Q: What does DD-PBE0 give for a substitutional nitrogen impurity (N_O) in amorphous InGaZnO₄ (remark: a learned potential made the glass; not checked against measurements, and a related check on crystals missed; a single hole may be bound too weakly)?
A: The standard deviation over sites of the effective correlation energy U is 0.54 eV.